First-principles data

freestanding ZrO2 membrane with (001) faces and 6 cation layers, derived from the monoclinic P21/c polymorph, 2×1 cell, bare, 2 La and 1 V_O per 54 Å² cell with La substituted for Zr, dopants in the outermost cation layer by LDA on r²SCAN+rVV10 geometries (remark: not checked against measurements; includes a lasting rearrangement of the host) => solution energy (hexagonal La2O3 consumed, monoclinic ZrO2 formed) -0.797 eV per La, doping-induced shift of the dopant-side vacuum level relative to the far-side vacuum level -2.00 eV
freestanding HfO2 membrane with (-111) faces and 6 cation layers, derived from the monoclinic P21/c polymorph, 2×1 cell, bare, 2 La_Hf + 1 V_O per 87 Å² cell, dopants in the second cation layer by r²SCAN on r²SCAN+rVV10 geometries (remark: not checked against measurements) => solution energy (hexagonal La2O3 consumed, monoclinic HfO2 formed) 1.105 eV per La, doping-induced shift of the dopant-side vacuum level relative to the far-side vacuum level -0.18 eV